formula  symmetry  theory  density of states within about 0.4 eV of the Fermi level [states/eV per atom]
hexagonal ZnSc₃N₂  #194  GGA-PBEsol  0.514
orthorhombic Al₃MoNb₁₂  #47  r2SCAN+D3(BJ)-ATM  0.934